Relaxed structures from a DFT study of Cl on O's site next to Mg on Zr's site in ZrO2 (P21/c)

They can include metastable forms and reference structures, such as a clean host or a free molecule. Learned potentials proposed many of the starting structures, and made any amorphous part.

A periodic cell (ClMgO95Zr47, charge -1), relaxed in HSE06:
144
Lattice="-4.2653 -10.3944 -5.2491 4.2653 -10.3944 5.2491 -11.1837 5.1972 5.2491" pbc="T T T"
Zr -3.368 -10.192 -3.761
O -4.942 -9.096 -2.758
O -4.487 -6.571 -2.53
O -4.501 -11.75 -2.419
O -7.764 -9.512 -1.851
O -2.598 -14.69 -1.836
O -2.61 -9.512 -1.838
O -2.701 -4.361 -1.807
Zr -6.088 -5.494 -1.554
Zr -6.053 -10.616 -1.51
Zr -3.799 -13.229 -1.061
Zr -8.971 -8.032 -1.1
Zr -3.805 -8.034 -1.113
O -2.094 -17.283 -0.791
O -7.251 -12.094 -0.79
O -2.107 -12.093 -0.779
O -12.404 -6.887 -0.791
O -7.256 -6.947 -0.792
O -2.099 -6.918 -0.805
O -0.169 -19.525 -0.148
O -5.38 -14.339 -0.112
O -0.23 -14.325 -0.113
O -10.529 -9.126 -0.125
O -5.385 -9.138 -0.121
O -0.224 -9.12 -0.132
O -5.466 -3.99 -0.113
O -0.253 -3.958 -0.085
O -10.522 -3.936 -0.119
O -10.065 -6.467 0.119
O -4.919 -6.477 0.106
O -4.932 -11.665 0.156
O -3.077 -3.479 0.743
O -3.046 -13.902 0.807
O -8.199 -8.692 0.801
O -3.062 -8.692 0.79
O -13.315 -3.505 0.79
O -8.223 -3.464 0.815
Zr -1.314 -18.022 1.054
Zr -6.501 -12.779 1.109
Zr -1.338 -12.763 1.083
Zr -11.652 -7.578 1.093
Zr -6.488 -7.578 1.104
Zr -1.342 -7.587 1.094
Zr -11.636 -2.372 1.1
Zr -6.524 -2.362 1.119
Zr -1.275 -2.428 1.226
Zr -4.256 -15.393 1.53
Zr 0.902 -15.375 1.517
Zr -9.401 -10.173 1.543
Zr -4.258 -10.179 1.532
Zr 0.941 -10.136 1.493
Zr -9.406 -4.984 1.525
Zr -4.239 -4.979 1.521
Zr 0.927 -4.988 1.514
Zr -4.236 0.2 1.513
O -2.563 -16.538 1.827
O -7.691 -11.288 1.843
O -2.558 -11.293 1.826
O -12.813 -6.087 1.845
O -7.673 -6.064 1.799
O -2.536 -6.089 1.825
O -7.705 -0.857 1.811
O -2.536 -0.933 1.824
O -5.813 -14.257 2.505
O -0.742 -14.303 2.497
O -5.829 -9.056 2.511
O -0.732 -9.074 2.488
O -10.963 -9.035 2.51
O -5.809 -3.855 2.492
O -0.657 -3.891 2.54
O -10.964 -3.848 2.505
O -5.817 1.332 2.491
O -0.239 -11.777 2.729
O -10.491 -6.517 2.747
O -5.354 -6.53 2.732
O -0.213 -6.541 2.738
O -10.528 -1.304 2.748
O -5.38 -1.325 2.735
O -5.356 -16.94 2.75
O -10.499 -11.672 2.752
O -5.367 -11.73 2.764
O 1.638 -9.395 3.303
O -8.603 -14.681 3.403
O -3.513 -14.737 3.432
O -8.651 -9.518 3.441
O -3.51 -9.518 3.428
O -8.645 -4.313 3.42
O -3.473 -4.292 3.394
O -8.663 0.939 3.406
Zr -6.931 -15.813 3.723
Zr -12.07 -10.608 3.73
Zr -6.929 -10.609 3.742
Zr -1.788 -10.608 3.705
Zr -12.078 -5.413 3.718
Zr -6.932 -5.414 3.715
Zr -1.781 -5.439 3.731
Zr -12.104 -0.205 3.736
Zr -6.957 -0.178 3.703
Zr 0.238 -13.333 4.127
Zr -9.823 -13.213 4.146
Zr 0.471 -8.041 4.122
Zr -9.841 -2.798 4.134
Zr -4.693 -2.816 4.138
Zr -4.693 -13.215 4.152
Cl 2.338 -12.063 4.158
Zr -9.828 -8 4.155
Zr -4.709 -8.014 4.156
Zr -9.91 2.468 4.157
O -2.968 -12.127 4.443
O -8.082 -6.962 4.384
O -2.985 -6.916 4.441
O -8.126 -1.68 4.411
O -8.118 -12.092 4.47
O -1.109 -9.156 5.125
O -6.269 -9.125 5.147
O -6.257 -3.925 5.091
O -5.786 -6.452 5.343
O -10.939 -11.653 5.363
O -5.796 -11.651 5.379
O -0.655 -11.698 5.355
O -10.961 -6.457 5.351
O -0.67 -6.464 5.374
O -10.959 -1.265 5.361
O -5.795 -1.246 5.357
O -10.843 3.777 5.59
O -3.94 -8.675 6.037
O 1.231 -8.728 6.01
O -3.922 -3.494 6.012
O -9.092 -3.409 6
O -9.054 1.668 6.025
O -9.112 -8.635 6.086
Zr -2.224 -7.582 6.343
Zr -7.354 -2.34 6.313
Zr -7.383 -7.5 6.375
Zr -5.165 -10.134 6.793
O -8.496 -5.918 6.834
Zr -5.127 -4.989 6.77
O -8.574 -11.266 7.072
O -3.391 -6.078 7.065
O -8.558 -0.883 7.078
O -6.591 -3.729 7.672
O -6.751 -9.02 7.782
O -6.189 -6.472 7.97
Mg -7.725 -4.983 8.64

A periodic cell (ClMgO95Zr47, charge -2, net moment 1 μB), relaxed in HSE06:
144
Lattice="-4.2653 -10.3944 -5.2491 4.2653 -10.3944 5.2491 -11.1837 5.1972 5.2491" pbc="T T T"
Zr -3.438 -10.256 -3.72
O -4.958 -9.025 -2.71
O -4.48 -6.523 -2.508
O -4.378 -11.576 -2.295
O -7.797 -9.494 -1.864
O -2.629 -4.389 -1.857
O -2.579 -14.689 -1.831
O -2.584 -9.467 -1.846
Zr -6.053 -5.407 -1.53
Zr -5.993 -10.564 -1.414
Zr -3.819 -13.195 -1.138
Zr -8.968 -8.007 -1.096
Zr -3.787 -8.002 -1.113
O -2.078 -17.314 -0.835
O -7.247 -12.06 -0.816
O -2.075 -12.105 -0.789
O -12.37 -6.93 -0.808
O -7.249 -6.898 -0.793
O -2.083 -6.917 -0.797
O -0.257 -19.561 -0.105
O -5.391 -14.291 -0.134
O -0.227 -14.337 -0.116
O -0.229 -9.157 -0.118
O -10.521 -9.139 -0.076
O -5.372 -9.105 -0.09
O -10.537 -3.942 -0.125
O -5.442 -3.927 -0.132
O -10.063 -6.46 0.125
O -4.918 -6.457 0.115
O -4.948 -11.637 0.195
O -3.081 -3.575 0.699
O -3.06 -13.866 0.784
O -8.185 -8.691 0.793
O -3.046 -8.695 0.788
O -13.373 -3.528 0.787
O -8.22 -3.48 0.803
Mg -1.26 -2.791 0.791
Zr -1.369 -17.982 1.092
Zr -6.499 -12.771 1.109
Zr -1.341 -12.776 1.091
Zr -11.643 -7.581 1.101
Zr -6.489 -7.557 1.109
Zr -1.331 -7.583 1.106
Zr -11.667 -2.413 1.085
Zr -6.488 -2.372 1.084
Zr -4.249 -15.355 1.512
Zr 0.893 -15.389 1.518
Zr -9.404 -10.176 1.533
Zr 0.911 -10.193 1.529
Zr -9.405 -4.976 1.528
Zr -4.24 -4.951 1.499
Zr 0.909 -4.978 1.525
Cl -2.369 -0.856 1.486
Zr -4.498 0.406 1.541
Zr -4.244 -10.16 1.561
O -2.527 -16.445 1.813
O -7.687 -11.276 1.83
O -2.55 -11.294 1.839
O -12.847 -6.096 1.827
O -7.69 -6.076 1.824
O -2.535 -6.1 1.829
O -7.693 -0.889 1.826
O -0.671 -14.255 2.498
O -5.826 -14.24 2.497
O -10.964 -9.056 2.519
O -5.826 -9.053 2.511
O -0.666 -9.062 2.5
O -10.972 -3.876 2.499
O -5.826 -3.851 2.502
O -0.615 -3.857 2.484
O -6.05 1.37 2.611
O -5.342 -16.886 2.747
O -10.499 -11.734 2.746
O -0.215 -11.729 2.719
O -10.512 -6.534 2.742
O -5.376 -6.534 2.748
O -0.199 -6.534 2.733
O -10.522 -1.363 2.738
O -5.379 -1.321 2.739
O -5.375 -11.722 2.774
O -8.642 -14.701 3.413
O -3.502 -14.69 3.415
O -8.651 -9.513 3.429
O -3.492 -9.492 3.422
O -8.653 -4.325 3.433
O -3.486 -4.273 3.392
O -8.695 0.838 3.437
O 1.635 -9.56 3.452
Zr -6.935 -15.821 3.716
Zr -12.072 -10.613 3.718
Zr -6.94 -10.617 3.738
Zr -1.775 -10.627 3.717
Zr -12.097 -5.415 3.712
Zr -6.928 -5.413 3.723
Zr -1.765 -5.378 3.69
Zr -12.069 -0.253 3.694
Zr -6.955 -0.224 3.744
Zr 0.489 -13.236 4.13
Zr 0.471 -8.013 4.14
Zr -4.691 -2.8 4.133
Zr -9.864 -13.243 4.167
Zr -4.704 -13.209 4.155
O 2.249 -12.277 4.202
Zr -9.844 -8.01 4.155
Zr -4.682 -7.998 4.161
Zr -9.851 -2.826 4.163
Zr -9.847 2.385 4.152
O -8.141 -12.125 4.441
O -8.116 -6.927 4.427
O -3.019 -12.088 4.454
O -2.995 -6.856 4.45
O -8.142 -1.739 4.464
O -6.267 -9.128 5.119
O -1.203 -9.083 5.083
O -6.263 -3.929 5.124
O -11.319 1.136 5.064
O -0.7 -11.618 5.341
O -0.639 -6.417 5.337
O -10.899 3.876 5.347
O -10.96 -11.675 5.364
O -5.827 -11.661 5.377
O -10.937 -6.474 5.366
O -5.804 -6.453 5.363
O -10.944 -1.321 5.377
O -5.807 -1.267 5.376
O -3.949 -8.676 6.043
O 1.166 -8.593 6.028
O -3.942 -3.474 6.025
O -9.061 1.701 6.046
O -9.093 -8.676 6.05
O -9.1 -3.476 6.07
Zr -7.374 -7.577 6.344
Zr -2.203 -7.547 6.336
Zr -7.374 -2.39 6.357
Zr -5.132 -10.169 6.772
Zr -5.137 -4.974 6.775
O -8.577 -11.307 7.042
O -8.522 -6.029 7.006
O -3.416 -6.052 7.077
O -8.55 -0.885 7.074
O -6.72 -9.064 7.723
O -6.703 -3.866 7.763
O -6.225 -6.54 7.971
Zr -7.824 -5.492 8.998

A periodic cell (ClMgO95Zr47, charge -1), relaxed in DD-r2SCAN (20.6% exact exchange):
144
Lattice="-4.2734 -10.3983 -5.2344 4.2734 -10.3983 5.2344 -11.1317 5.1992 5.2344" pbc="T T T"
Zr -3.375 -10.199 -3.748
O -4.945 -9.092 -2.743
O -4.475 -6.572 -2.529
O -4.488 -11.75 -2.423
O -2.614 -14.719 -1.808
O -7.764 -9.538 -1.823
O -2.628 -9.539 -1.809
O -2.72 -4.392 -1.779
Zr -6.037 -10.612 -1.506
Zr -6.074 -5.488 -1.547
Zr -3.793 -13.225 -1.06
Zr -8.949 -8.027 -1.096
Zr -3.798 -8.028 -1.108
O -2.07 -17.314 -0.813
O -7.212 -12.122 -0.81
O -2.084 -12.121 -0.799
O -7.217 -6.973 -0.81
O -12.351 -6.914 -0.81
O -2.074 -6.946 -0.825
O -0.177 -19.535 -0.141
O -5.37 -14.343 -0.106
O -0.234 -14.331 -0.105
O -10.503 -9.129 -0.117
O -5.376 -9.141 -0.112
O -0.229 -9.126 -0.124
O -5.455 -3.99 -0.103
O -0.253 -3.963 -0.077
O -10.497 -3.937 -0.111
O -4.907 -11.665 0.148
O -10.025 -6.464 0.113
O -4.895 -6.474 0.101
O -3.051 -13.879 0.826
O -8.189 -8.665 0.824
O -3.066 -8.667 0.811
O -13.293 -3.477 0.813
O -3.076 -3.455 0.756
O -8.214 -3.436 0.838
Zr -1.303 -18.031 1.052
Zr -6.474 -12.786 1.106
Zr -1.327 -12.77 1.08
Zr -11.611 -7.583 1.092
Zr -6.463 -7.583 1.104
Zr -1.329 -7.593 1.091
Zr -11.595 -2.377 1.097
Zr -6.499 -2.366 1.119
Zr -1.267 -2.428 1.214
Zr -4.237 -15.4 1.525
Zr 0.906 -15.384 1.514
Zr -9.367 -10.18 1.539
Zr -4.24 -10.185 1.529
Zr 0.951 -10.147 1.491
Zr -9.371 -4.989 1.522
Zr -4.221 -4.984 1.518
Zr 0.929 -4.993 1.511
Zr -4.219 0.198 1.509
O -2.529 -16.516 1.803
O -7.64 -11.262 1.816
O -2.524 -11.269 1.8
O -12.752 -6.061 1.818
O -2.5 -6.063 1.798
O -7.624 -6.038 1.775
O -2.502 -0.906 1.792
O -7.653 -0.83 1.785
O -5.791 -14.256 2.505
O -0.737 -14.3 2.498
O -5.808 -9.054 2.512
O -0.722 -9.069 2.489
O -10.927 -9.034 2.511
O -5.789 -3.852 2.495
O -0.651 -3.882 2.537
O -10.928 -3.846 2.504
O -5.796 1.338 2.492
O -5.321 -16.946 2.736
O -0.217 -11.778 2.715
O -10.449 -11.678 2.739
O -5.331 -11.734 2.75
O -10.443 -6.521 2.733
O -5.318 -6.531 2.719
O -0.19 -6.542 2.724
O -10.478 -1.307 2.735
O -5.343 -1.326 2.722
O 1.631 -9.44 3.324
O -3.505 -14.764 3.446
O -8.58 -14.708 3.416
O -3.502 -9.544 3.441
O -8.626 -4.342 3.439
O -3.464 -4.315 3.404
O -8.638 0.914 3.42
O -8.631 -9.547 3.457
Zr -6.893 -15.811 3.712
Zr -12.018 -10.604 3.719
Zr -6.893 -10.605 3.733
Zr -1.765 -10.604 3.695
Zr -12.026 -5.407 3.708
Zr -6.897 -5.409 3.711
Zr -1.757 -5.433 3.721
Zr -12.052 -0.199 3.726
Zr -6.918 -0.174 3.696
Zr 0.251 -13.329 4.117
Zr -9.78 -13.211 4.134
Zr -4.663 -13.212 4.141
Cl 2.39 -12.126 4.082
Zr -9.782 -7.995 4.145
Zr -4.679 -8.008 4.145
Zr 0.488 -8.04 4.11
Zr -9.796 -2.792 4.125
Zr -4.663 -2.809 4.129
Zr -9.86 2.472 4.145
O -8.019 -6.993 4.35
O -2.92 -12.157 4.41
O -8.055 -12.122 4.435
O -2.939 -6.94 4.408
O -8.062 -1.71 4.375
O -1.092 -9.158 5.117
O -6.238 -9.127 5.142
O -6.224 -3.926 5.088
O -10.879 -11.653 5.343
O -0.621 -11.696 5.335
O -10.899 -6.456 5.331
O -5.739 -6.45 5.324
O -10.898 -1.261 5.339
O -5.748 -1.242 5.337
O -5.748 -11.65 5.358
O -0.636 -6.462 5.352
O -10.788 3.788 5.56
O -3.921 -8.651 6.042
O 1.234 -8.702 6.017
O -3.903 -3.467 6.018
O -9.066 -3.374 6.013
O -9.02 1.696 6.032
O -9.079 -8.606 6.096
Zr -2.189 -7.586 6.325
Zr -7.306 -2.347 6.298
Zr -7.334 -7.505 6.36
Zr -5.123 -10.142 6.774
O -8.41 -5.878 6.776
Zr -5.089 -4.992 6.755
O -8.501 -11.24 7.029
O -3.335 -6.052 7.024
O -8.484 -0.852 7.036
O -6.551 -3.728 7.663
O -6.702 -9.022 7.767
O -6.131 -6.476 7.944
Mg -7.672 -4.981 8.634

A periodic cell (ClMgO95Zr47, charge -2, net moment 1 μB), relaxed in DD-r2SCAN (20.6% exact exchange):
144
Lattice="-4.2734 -10.3983 -5.2344 4.2734 -10.3983 5.2344 -11.1317 5.1992 5.2344" pbc="T T T"
Zr -3.438 -10.263 -3.711
O -4.955 -9.025 -2.697
O -4.469 -6.529 -2.507
O -4.372 -11.587 -2.303
O -2.598 -14.722 -1.803
O -7.79 -9.515 -1.846
O -2.598 -9.496 -1.819
O -2.65 -4.422 -1.825
Zr -6.037 -5.405 -1.525
Zr -5.983 -10.567 -1.418
Zr -3.815 -13.196 -1.135
Zr -8.947 -8.007 -1.09
Zr -3.782 -8.001 -1.11
O -2.053 -17.349 -0.859
O -7.215 -12.086 -0.835
O -2.055 -12.137 -0.809
O -12.319 -6.958 -0.826
O -7.213 -6.925 -0.81
O -2.059 -6.949 -0.817
O -0.143 -4.063 -0.174
O -0.256 -19.568 -0.1
O -5.384 -14.302 -0.127
O -0.233 -14.345 -0.109
O -0.233 -9.163 -0.112
O -10.496 -9.148 -0.067
O -5.363 -9.117 -0.086
O -10.512 -3.948 -0.117
O -5.428 -3.935 -0.125
O -10.025 -6.463 0.119
O -4.894 -6.459 0.109
O -4.925 -11.645 0.184
O -3.083 -3.541 0.722
O -3.065 -13.848 0.803
O -8.174 -8.673 0.812
O -3.052 -8.674 0.808
O -13.344 -3.503 0.807
O -8.207 -3.46 0.822
Mg -1.255 -2.794 0.803
Zr -1.356 -17.993 1.088
Zr -6.474 -12.783 1.106
Zr -1.33 -12.788 1.088
Zr -11.603 -7.59 1.099
Zr -6.462 -7.566 1.106
Zr -1.32 -7.592 1.102
Zr -11.625 -2.417 1.084
Zr -6.462 -2.379 1.081
Cl -2.325 -0.815 1.43
Zr -4.229 -15.368 1.507
Zr 0.897 -15.4 1.516
Zr -9.371 -10.188 1.53
Zr 0.915 -10.203 1.523
Zr -9.371 -4.985 1.525
Zr -4.22 -4.955 1.495
Zr 0.911 -4.985 1.519
Zr -4.481 0.4 1.537
Zr -4.228 -10.172 1.555
O -2.492 -16.427 1.785
O -7.639 -11.258 1.805
O -2.517 -11.275 1.81
O -12.784 -6.074 1.801
O -7.643 -6.057 1.801
O -2.502 -6.078 1.801
O -7.645 -0.865 1.801
O -0.665 -14.257 2.498
O -5.805 -14.247 2.497
O -10.928 -9.058 2.52
O -5.807 -9.056 2.51
O -0.658 -9.065 2.497
O -10.936 -3.876 2.499
O -5.806 -3.854 2.502
O -0.612 -3.855 2.482
O -6.029 1.376 2.616
O -5.306 -16.901 2.734
O -10.451 -11.743 2.734
O -0.194 -11.737 2.705
O -10.462 -6.54 2.729
O -5.34 -6.539 2.734
O -0.181 -6.539 2.719
O -10.472 -1.366 2.724
O -5.35 -1.328 2.73
O -5.34 -11.73 2.758
O -8.619 -14.733 3.424
O -3.494 -14.722 3.425
O -8.63 -9.544 3.443
O -3.486 -9.522 3.432
O -8.631 -4.355 3.446
O -3.479 -4.298 3.403
O 1.628 -9.593 3.464
O -8.673 0.812 3.451
Zr -6.898 -15.824 3.706
Zr -12.022 -10.612 3.708
Zr -6.902 -10.617 3.729
Zr -1.753 -10.629 3.704
Zr -12.046 -5.413 3.702
Zr -6.89 -5.413 3.715
Zr -1.743 -5.377 3.68
Zr -12.018 -0.246 3.686
Zr -6.922 -0.221 3.738
Zr -4.674 -13.211 4.144
Zr 0.509 -13.232 4.121
Zr -9.799 -8.008 4.144
Zr -4.652 -7.998 4.15
Zr 0.488 -8.014 4.127
Zr -9.807 -2.823 4.15
Zr -4.663 -2.797 4.122
Zr -9.805 2.388 4.143
Zr -9.818 -13.242 4.154
O 2.29 -12.318 4.154
O -8.079 -12.155 4.408
O -2.975 -12.118 4.421
O -8.057 -6.956 4.396
O -2.953 -6.882 4.418
O -8.081 -1.769 4.43
O -6.236 -9.135 5.114
O -1.187 -9.092 5.069
O -6.231 -3.935 5.117
O -10.898 -11.676 5.344
O -0.67 -11.627 5.317
O -10.878 -6.474 5.344
O -5.759 -6.455 5.343
O -0.608 -6.421 5.317
O -10.839 3.879 5.328
O -5.779 -11.664 5.356
O -10.884 -1.318 5.355
O -5.762 -1.268 5.358
O -3.929 -8.658 6.047
O 1.176 -8.57 6.024
O -3.923 -3.454 6.029
O -9.027 1.724 6.05
O -9.063 -8.652 6.06
O -9.07 -3.45 6.077
Zr -7.328 -7.585 6.331
Zr -2.168 -7.559 6.32
Zr -7.327 -2.399 6.342
Zr -5.092 -10.179 6.755
Zr -5.096 -4.983 6.757
O -8.503 -11.283 7
O -8.449 -6.002 6.965
O -3.359 -6.034 7.038
O -8.476 -0.858 7.03
O -6.675 -9.067 7.711
O -6.661 -3.868 7.749
O -6.167 -6.545 7.944
Zr -7.764 -5.49 8.975

A periodic cell (ClMgO95Zr47, charge -1), relaxed in r2SCAN:
144
Lattice="-4.2817 -10.4501 -5.2588 4.2817 -10.4501 5.2588 -11.1779 5.2251 5.2588" pbc="T T T"
Zr -3.384 -10.246 -3.768
O -4.962 -9.137 -2.757
O -4.484 -6.606 -2.539
O -4.496 -11.808 -2.434
O -2.621 -14.795 -1.812
O -7.789 -9.588 -1.828
O -2.634 -9.589 -1.814
O -2.727 -4.415 -1.783
Zr -6.092 -5.52 -1.552
Zr -6.055 -10.669 -1.511
Zr -3.807 -13.296 -1.067
Zr -8.982 -8.072 -1.103
Zr -3.812 -8.073 -1.116
O -2.076 -17.403 -0.821
O -7.237 -12.185 -0.818
O -2.09 -12.183 -0.807
O -12.393 -6.951 -0.818
O -7.243 -7.01 -0.817
O -2.081 -6.982 -0.833
O -0.18 -19.634 -0.144
O -5.393 -14.416 -0.108
O -0.238 -14.403 -0.107
O -10.544 -9.175 -0.118
O -5.398 -9.187 -0.114
O -0.232 -9.172 -0.126
O -10.538 -3.957 -0.113
O -5.479 -4.011 -0.105
O -0.256 -3.983 -0.079
O -4.921 -11.721 0.149
O -10.057 -6.495 0.115
O -4.909 -6.506 0.102
O -3.063 -13.945 0.834
O -8.219 -8.706 0.831
O -3.077 -8.707 0.818
O -13.341 -3.49 0.821
O -8.243 -3.452 0.845
O -3.087 -3.472 0.764
Zr -1.307 -18.116 1.059
Zr -6.497 -12.845 1.113
Zr -1.332 -12.829 1.087
Zr -11.651 -7.616 1.099
Zr -6.485 -7.616 1.111
Zr -1.333 -7.626 1.099
Zr -11.636 -2.383 1.105
Zr -6.521 -2.373 1.126
Zr -1.271 -2.435 1.22
Zr -4.256 -15.473 1.53
Zr 0.906 -15.455 1.52
Zr -9.404 -10.226 1.544
Zr -4.259 -10.23 1.534
Zr 0.949 -10.192 1.495
Zr -9.409 -5.009 1.527
Zr -4.239 -5.004 1.522
Zr 0.929 -5.013 1.516
Zr -4.237 0.203 1.514
O -2.541 -16.596 1.807
O -7.67 -11.316 1.821
O -2.536 -11.322 1.804
O -12.798 -6.087 1.821
O -7.654 -6.066 1.78
O -2.512 -6.092 1.803
O -2.514 -0.909 1.797
O -7.683 -0.831 1.789
O -0.747 -14.372 2.507
O -5.818 -14.327 2.515
O -10.972 -9.079 2.522
O -5.835 -9.099 2.523
O -0.732 -9.114 2.5
O -10.973 -3.865 2.515
O -5.816 -3.871 2.505
O -0.66 -3.901 2.548
O -5.823 1.345 2.502
O -0.219 -11.837 2.728
O -10.48 -6.555 2.747
O -5.337 -6.564 2.734
O -0.191 -6.575 2.738
O -10.515 -1.313 2.749
O -5.362 -1.333 2.736
O -5.34 -17.031 2.75
O -5.35 -11.793 2.764
O -10.487 -11.737 2.753
O 1.634 -9.489 3.342
O -8.616 -14.784 3.436
O -3.481 -4.34 3.425
O -8.673 0.916 3.441
O -3.522 -14.84 3.466
O -8.665 -9.596 3.477
O -3.519 -9.594 3.461
O -8.66 -4.365 3.458
Zr -6.921 -15.894 3.732
Zr -12.063 -10.662 3.739
Zr -1.774 -10.661 3.714
Zr -1.766 -5.465 3.74
Zr -12.071 -5.438 3.727
Zr -6.925 -5.441 3.729
Zr -12.098 -0.204 3.746
Zr -6.946 -0.179 3.715
Zr -6.919 -10.662 3.752
Zr 0.244 -13.399 4.134
Cl 2.389 -12.188 4.103
Zr 0.482 -8.085 4.127
Zr -9.837 -2.81 4.141
Zr -4.687 -2.828 4.146
Zr -9.821 -13.28 4.152
Zr -4.687 -13.282 4.158
Zr -4.703 -8.053 4.162
Zr -9.824 -8.04 4.162
Zr -9.902 2.482 4.161
O -2.937 -12.219 4.427
O -8.055 -7.028 4.368
O -2.955 -6.977 4.424
O -8.096 -1.721 4.391
O -8.089 -12.185 4.452
O -1.105 -9.205 5.14
O -6.256 -3.947 5.111
O -6.27 -9.173 5.164
O -0.627 -11.754 5.36
O -10.92 -11.711 5.369
O -5.772 -11.707 5.385
O -10.941 -6.487 5.357
O -5.763 -6.482 5.351
O -0.642 -6.493 5.378
O -10.94 -1.266 5.365
O -5.772 -1.248 5.363
O -10.83 3.81 5.584
O 1.232 -8.744 6.048
O -9.105 -3.39 6.044
O -3.942 -8.691 6.074
O -9.118 -8.648 6.127
O -3.925 -3.481 6.052
O -9.059 1.708 6.066
Zr -7.338 -2.353 6.33
Zr -2.203 -7.62 6.357
Zr -7.367 -7.539 6.391
Zr -5.151 -10.188 6.804
O -8.452 -5.909 6.809
Zr -5.117 -5.013 6.783
O -8.54 -11.293 7.058
O -3.357 -6.08 7.053
O -8.523 -0.854 7.064
O -6.589 -3.748 7.698
O -6.739 -9.065 7.801
O -6.162 -6.505 7.985
Mg -7.708 -5.013 8.676

A periodic cell (ClMgO95Zr47, charge -2, net moment 1 μB), relaxed in r2SCAN:
144
Lattice="-4.2817 -10.4501 -5.2588 4.2817 -10.4501 5.2588 -11.1779 5.2251 5.2588" pbc="T T T"
Zr -3.448 -10.312 -3.729
O -4.978 -9.074 -2.707
O -4.482 -6.565 -2.519
O -4.378 -11.65 -2.313
O -7.817 -9.576 -1.857
O -2.605 -14.799 -1.805
O -2.606 -9.548 -1.821
O -2.655 -4.446 -1.833
Zr -6.057 -5.437 -1.53
Zr -5.997 -10.625 -1.42
Zr -3.827 -13.265 -1.141
Zr -8.975 -8.053 -1.101
Zr -3.796 -8.047 -1.116
O -2.066 -17.441 -0.853
O -2.059 -12.201 -0.816
O -7.238 -12.15 -0.84
O -12.363 -6.992 -0.834
O -7.236 -6.965 -0.82
O -2.066 -6.986 -0.826
O -0.145 -4.084 -0.178
O -0.266 -19.67 -0.099
O -5.403 -14.373 -0.129
O -0.235 -14.417 -0.113
O -10.536 -9.191 -0.083
O -5.386 -9.161 -0.083
O -0.238 -9.208 -0.11
O -10.553 -3.968 -0.118
O -5.452 -3.954 -0.127
O -10.055 -6.493 0.119
O -4.909 -6.49 0.111
O -4.936 -11.703 0.188
O -3.093 -3.56 0.725
O -3.076 -13.913 0.815
O -8.205 -8.714 0.817
O -3.063 -8.714 0.817
O -13.396 -3.518 0.818
O -8.241 -3.47 0.834
Mg -1.257 -2.808 0.804
Zr -1.362 -18.08 1.1
Zr -6.496 -12.841 1.114
Zr -1.333 -12.846 1.096
Zr -11.643 -7.623 1.103
Zr -6.485 -7.6 1.114
Zr -1.323 -7.626 1.11
Zr -11.667 -2.426 1.091
Zr -6.485 -2.392 1.086
Cl -2.333 -0.831 1.446
Zr 0.897 -15.473 1.518
Zr -4.249 -15.439 1.512
Zr -9.408 -10.234 1.532
Zr 0.915 -10.248 1.53
Zr -9.41 -5.006 1.531
Zr -4.239 -4.977 1.499
Zr 0.912 -5.007 1.525
Zr -4.492 0.376 1.532
Zr -4.245 -10.217 1.561
O -2.51 -16.51 1.792
O -7.67 -11.312 1.811
O -2.526 -11.326 1.818
O -12.83 -6.103 1.805
O -7.672 -6.083 1.803
O -2.512 -6.105 1.804
O -7.663 -0.859 1.799
O -5.834 -14.317 2.508
O -0.674 -14.331 2.507
O -10.974 -9.103 2.525
O -5.834 -9.1 2.522
O -0.669 -9.109 2.514
O -10.982 -3.894 2.512
O -5.833 -3.872 2.512
O -0.62 -3.872 2.489
O -6.016 1.394 2.595
O -5.337 -16.986 2.743
O -10.485 -11.8 2.746
O -0.193 -11.795 2.721
O -10.498 -6.573 2.742
O -5.36 -6.572 2.748
O -0.178 -6.573 2.733
O -10.507 -1.372 2.738
O -5.347 -1.334 2.73
O -5.358 -11.788 2.772
O -8.657 -14.808 3.445
O -3.514 -14.801 3.448
O -3.494 -4.322 3.421
O -8.665 -9.593 3.461
O -3.502 -9.571 3.455
O 1.627 -9.642 3.491
O -8.665 -4.377 3.466
O -8.694 0.825 3.46
Zr -6.927 -15.903 3.729
Zr -12.068 -10.674 3.73
Zr -6.932 -10.677 3.749
Zr -1.762 -10.684 3.726
Zr -12.09 -5.445 3.723
Zr -6.919 -5.443 3.734
Zr -1.749 -5.405 3.696
Zr -12.063 -0.254 3.705
Zr -6.941 -0.226 3.745
Zr 0.504 -13.307 4.133
Zr 0.476 -8.058 4.15
Zr -4.684 -2.816 4.141
Zr -9.864 -13.312 4.174
Zr -4.698 -13.279 4.161
O 2.289 -12.379 4.177
Zr -9.841 -8.054 4.16
Zr -4.683 -8.044 4.163
Zr -9.847 -2.841 4.168
Zr -9.846 2.396 4.157
O -8.115 -12.219 4.426
O -2.986 -12.186 4.436
O -8.092 -6.993 4.413
O -2.971 -6.919 4.431
O -8.115 -1.769 4.445
O -6.27 -9.181 5.137
O -1.197 -9.137 5.113
O -6.266 -3.953 5.14
O -0.666 -11.682 5.348
O -0.623 -6.452 5.342
O -10.941 -11.736 5.371
O -5.802 -11.721 5.382
O -10.919 -6.504 5.372
O -5.783 -6.484 5.369
O -10.926 -1.324 5.382
O -5.785 -1.271 5.378
O -10.883 3.895 5.357
O -9.101 -8.694 6.09
O -3.951 -8.694 6.076
O 1.144 -8.616 6.082
O -9.107 -3.464 6.107
O -3.945 -3.469 6.06
O -9.064 1.732 6.079
Zr -2.209 -7.569 6.343
Zr -7.361 -7.617 6.363
Zr -7.36 -2.402 6.372
Zr -5.121 -10.223 6.784
Zr -5.136 -4.996 6.786
O -8.542 -11.336 7.028
O -8.491 -6.031 6.997
O -3.39 -6.056 7.065
O -8.518 -0.863 7.066
O -6.712 -9.11 7.748
O -6.702 -3.885 7.785
O -6.198 -6.576 7.982
Zr -7.803 -5.522 9.021
